Simulation summary

[r2SCAN on HSE06 geometries] ZnO, Cr_Zn defect, charge +2, spin 1, about C3v symmetry, nucleus: Zn with 4 O at 1.94 to 2.11 Å, 3.27 Å from the atom with the most spin, mean of 9 alike: ⁶⁷Zn quadrupolar coupling constant CQ = 23.5 MHz, Voronoi spin population of the atom = 0.004 electrons
[r2SCAN on HSE06 geometries] InGaZnO4 (P2/m, No. 10), Zn_Ga–H_i pair, Ga and Zn ordered in rows, charge +1, spin 1/2, about C1 symmetry, nucleus: Zn with 4 O at 1.93 to 1.99 Å, 2.48 Å from the atom with the most spin: ⁶⁷Zn quadrupolar coupling constant CQ = -6.76 MHz, Voronoi spin population of the atom = 0.030 electrons
[HSE06 hybrid DFT] diamond cubic Si (Fd-3m), Zn on Si's site next to interstitial Fe, charge 0, spin 2, about Cs symmetry, nucleus: Zn with 4 Si at 2.29 to 2.48 Å and 1 Fe at 2.41 Å, part of the defect, 2.41 Å from the atom with the most spin: ⁶⁷Zn quadrupolar coupling constant CQ = -32.1 MHz, η = 0.40, Voronoi spin population of the atom = 0.078 electrons, atomic s spin population ρs (PAW sphere) = -0.003 electrons, l = 1 component of the spin population in the atom's PAW sphere = 0.029 electrons, integrated d spin density inside the atomic PAW sphere = 0.005 electrons